Simulation summary

Ta<sub>6</sub>AlSiC<sub>4</sub> (#187), substitutional O impurity at the C site (O<sub>C</sub>) (site 1 of 2), 1 in every 16 substituted | PBEsol | density of states within about 0.4 eV of the Fermi level 0.345 states/eV per atom
Pt<sub>2</sub>S<sub>2</sub>SeTe (#6) | PBE+D3(BJ) | density of states within about 0.4 eV of the Fermi level 0.251 states/eV per atom
NiAsSe (P213), P substituting for As, 1 in 8 | PBE | density of states within about 0.4 eV of the Fermi level 0.501 states/eV per atom
B2 ruthenium monosilicide | r2SCAN | density of states within about 0.4 eV of the Fermi level 0.129 states/eV per atom
Nb<sub>2</sub>CSn MAX phase (#194) | r2SCAN | density of states within about 0.4 eV of the Fermi level 0.462 states/eV per atom
1T-NbS2 (P-3m1), under +1% of biaxial strain in the (0001) plane | r2SCAN+rVV10 | density of states within about 0.4 eV of the Fermi level 0.497 states/eV per atom
anatase IrO2 (I41/amd), neutral Ir interstitial, 30-atom cell | r2SCAN | density of states within about 0.4 eV of the Fermi level 0.421 states/eV per atom
rutile chromium dioxide (#136), substitutional In impurity at the Cr site (In<sub>Cr</sub>), 1 in every 8 substituted | revPBE | density of states within about 0.4 eV of the Fermi level 0.336 states/eV per atom | net spin moment of the cell 13 μB | largest spin moment on one atom 2.083 μB
C15 CaAl<sub>2</sub>, substitutional Ga impurity at the Al site (Ga<sub>Al</sub>), 1 in every 16 substituted | PBEsol | density of states within about 0.4 eV of the Fermi level 0.509 states/eV per atom
VTa<sub>2</sub>NbC<sub>4</sub> (#25), neutral Nb-on-C antisite (Nb<sub>C</sub>) (site 4 of 4), periodic cell with 32 atoms | LDA | density of states within about 0.4 eV of the Fermi level 0.403 states/eV per atom
Si<sub>8</sub>Ge<sub>7</sub>C (#216) | PBEsol | density of states within about 0.4 eV of the Fermi level 0.101 states/eV per atom | energy of mixing from SiC and SiGe in the F-43m structure 163.4 meV/atom
Ta2WMo2C5 (P3m1) | PBEsol | density of states within about 0.4 eV of the Fermi level 0.415 states/eV per atom
manganese distannide (#140), substitutional Mo impurity at the Mn site (Mo<sub>Mn</sub>), dopant: Mo, 25% | LAK | density of states within about 0.4 eV of the Fermi level 0.511 states/eV per atom | spin polarisation near the Fermi level -18.81 % | net spin moment of the cell 9.405 μB | largest spin moment on one atom 3.682 μB
TiMoSi<sub>2</sub> (#25), substitutional Zn impurity at the Si site (Zn<sub>Si</sub>) (next to 2 Mo, 6 Si and 4 Ti), 1 in every 16 substituted | LDA | density of states within about 0.4 eV of the Fermi level 0.496 states/eV per atom
IrPd2NiGe2 (P21/m) | rVV10 (remark: doubtful) | density of states within about 0.4 eV of the Fermi level 0.395 states/eV per atom
iron palladium (#166) | PBE | density of states within about 0.4 eV of the Fermi level 0.974 states/eV per atom | spin polarisation near the Fermi level -65.06 % | largest spin moment on one atom 2.911 μB [lab value: FePd (CuAuI type, P4/mmm): ordered moment = 2.85 μB (for Fe)]
AlBNSb (P3m1), neutral B vacancy, 36-atom cell | r2SCAN | density of states within about 0.4 eV of the Fermi level 0.086 states/eV per atom
Hf<sub>2</sub>Ta<sub>3</sub>NbC<sub>6</sub> (#6), neutral Hf vacancy (V<sub>Hf</sub>) (site 2 of 2), periodic cell with 24 atoms | PBEsol | density of states within about 0.4 eV of the Fermi level 0.262 states/eV per atom
Ta<sub>3</sub>Mo<sub>3</sub>C<sub>4</sub>Si<sub>2</sub> (#164), substitutional vanadium impurity at the Mo site (3-fold site), dopant: V, 16.7% | PBE | density of states within about 0.4 eV of the Fermi level 0.565 states/eV per atom
MgCu<sub>2</sub>ZrC<sub>2</sub> (#123), neutral Cu vacancy (V<sub>Cu</sub>), periodic cell with 24 atoms | LDA | density of states within about 0.4 eV of the Fermi level 0.478 states/eV per atom
TiHfCN (Pm), Cl substituting for C (site 3 of 4), 25% Cl | PBEsol | density of states within about 0.4 eV of the Fermi level 0.374 states/eV per atom
CuSn4 (Ccce) | BLYP | density of states within about 0.4 eV of the Fermi level 0.494 states/eV per atom
Rb<sub>2</sub>Zn<sub>3</sub>GeAs<sub>4</sub> (#21), substitutional S impurity at the As site (S<sub>As</sub>), dopant: S, 25% | PBEsol | density of states within about 0.4 eV of the Fermi level 0.158 states/eV per atom
Ir<sub>3</sub>Pd (#221) | LDA | density of states within about 0.4 eV of the Fermi level 1.374 states/eV per atom | energy of mixing from Pd and Ir in the Fm-3m structure 175.0 meV/atom